First-principles data

ordered Ge0.5Si2.5N4 [Pm, #6], (001) biaxial strain, ε∥ = -2.4%, ε⊥ = 0 by DFT (PBE) => average nearest-neighbor distance ⟨dNN⟩ 1.725 Å, d_min(N–first shell) 1.708 Å, longest N bond length in the first coordination shell 1.821 Å
TiTaC2 [P4/mmm] by DFT (r2SCAN) => wavenumber of the lowest-lying optical phonon at the Brillouin zone centre (negative if imaginary) 239.0 cm⁻¹
Sr2BiAsO6 [I4/m, #87], (001) in-plane biaxial strain of -1.5% by PET-OMat-S+D3(BJ) (machine-learned potential) => E(ε) − E(0) 4.731 meV/atom, mean biaxial stress (tension positive) -3.737 GPa
AuCuHg2Si2 [F222], at 5 GPa by DFT (PBEsol) => cell volume per atom 17 A^3/atom
Hf3NbFe8 [P3m1, #156], -0.8% axial strain in the [0001] direction by SevenNet-l3i5 (machine-learned potential) => E(ε) − E(0) 0.521 meV/atom, uniaxial tensile stress (negative in compression) -1.501 GPa
Mg3FeF8 [Cmmm] by DFT (PBEsol) => longest F bond length in the first coordination shell 2.094 Å
CsCl-type iron monosilicide by PET-OMat-S (machine-learned potential) => ΔE relative to P213 21.43 meV/atom
ordered Hf0.25Zr0.25Ti0.5S2 [P2/m, #10] by PET-MAD-S 1.6 (machine-learned potential) (remark: doubtful: it includes the strain energy of another functional's geometry) => ΔEf -1.7 eV atom⁻¹
Sb2Se2Te, nanosheet, uniaxial strain of +2.25% in the sheet plane, transverse to the shortest primitive vector, no Poisson relaxation by r²SCAN+D4 => CBM depth below vacuum 4.8 eV
ordered In0.5Al0.25Ga0.25As [Pm, #6], +0.5% axial strain in the [100] direction by SevenNet-l3i5 (machine-learned potential) => E(ε) − E(0) 0.139 meV/atom, uniaxial tensile stress (negative in compression) 0.340 GPa
K2PbSnO3 [C2, #5], (001) in-plane biaxial strain of -1% by PBE+D3(BJ) => E(ε) − E(0) 0.732 meV/atom, mean biaxial stress (tension positive) -0.552 GPa
NaReS4 [I4_1/amd, #141] by PBE0@PBE => theoretical lowest direct bandgap 1.812 eV
ScGaO3 [I4/mcm] by DFT (PBEsol) => mass per unit volume 5.269 g/cc, average nearest-neighbor distance ⟨dNN⟩ 1.965 Å, cell length a 5.293 Å, c 7.321 Å, avg. NN distance at the Ga site (6 neighbors) 1.931 Å
titanium monoxide [P6_3/mmc, #194] by DFT (r2SCAN) (remark: doubtful: it includes the strain energy of another functional's geometry) => ΔEf -2.7 eV atom⁻¹; vs experimental value: TiO (phase not stated): formation enthalpy = -519.7 kJ/mol, or -2.693 eV/atom (298 K)
CaTiAsI [Pmm2, #25] by DFT (r2SCAN) => DOS near EF (about ±0.2 eV) 0.260 states/eV per atom, mean magnitude of the group velocity on the Fermi surface 2.426 10⁵ m/s, spin polarisation of the electronic states near the Fermi level 99.83 %, largest local magnetic moment (spin contribution) 1.496 μB
Zn7SeTe6 [R-3m, #166] by PET-OMAD-S (machine-learned potential) => wavenumber of the lowest-lying optical phonon at the Brillouin zone centre (negative if imaginary) -48.73 cm⁻¹